First-principles data

We ran PBEsol on KRb2SnPbCl8 in P-1 and found that its energy of mixing ΔE_mix (reference states: KRb2Pb2Cl8 and KRb2Sn2Cl8, both in space group P-1) is -31.69 meV per atom.